Calculated properties

r2SCAN+rVV10 gives the reaction N-Ti(NH2)2(NMe2)* + NH3 → N-Ti(NH2)3* + HNMe2 (co-reactant's ligand exchange; following N-H* + Ti(NMe2)4 → N-Ti(NMe2)3* + HNMe2 and then N-Ti(NMe2)3* + NH3 → N-Ti(NH2)(NMe2)2* + HNMe2 and then N-Ti(NH2)(NMe2)2* + NH3 → N-Ti(NH2)2(NMe2)* + HNMe2; the grafted Ti is bonded to one NH of the surface) on β-Si<sub>3</sub>N<sub>4</sub>(0001) with respective NH<sub>2</sub> and NH surface densities of 6.0 and 6.0 nm⁻² (1.50 nm² supercell) (remark: charges from the smooth valence density) a Bader charge of the reacting Ti atom at the transition state of 2.16 e and a Bader charge of the reacting H atom at the transition state of 0.50 e.

r2SCAN+rVV10 predicts that the reaction O-Ti(OEt)3* + H → O-Ti(OEt)2* + EtOH (ligand's removal by a hydrogen atom; following O-H* + Ti(OEt)4 → O-Ti(OEt)3* + EtOH; the grafted Ti is bonded to one O of the surface) on low-cristobalite SiO<sub>2</sub>(101) carrying 4.9 single (Q³) SiOH groups per 100 Å² (1.63 nm² supercell) (remark: charges from the smooth valence density) has a Bader charge of the reacting Ti atom at the transition state of 2.16 e, a Bader charge of the reacting O atom at the transition state of -1.02 e and a Bader charge of the reacting H atom at the transition state of -0.01 e.

r2SCAN+rVV10 gives the reaction Zr(NEtMe)4 → Zr(NEtMe)3* + NEtMe* (dissociative adsorption) on TiN(100) surface without adsorbates (1.16 nm² surface cell) (remark: crowded by its periodic images; the saddle covers only a later part of the step) a Bader charge of the reacting Ti atom at the transition state of 1.87 e, a Bader charge of the reacting Zr atom at the transition state of 2.13 e and a Bader charge of the reacting N atom at the transition state of -1.20 e.